First-principles data

crystal  space group  functional  energy of formation [eV per atom]
zinc-blende SnC  -  SevenNet-l3i5+D3(BJ) (machine-learned potential)  0.7
ordered GaTe0.5Se0.5  Cm, monoclinic  PBE+D3(BJ)  -0.4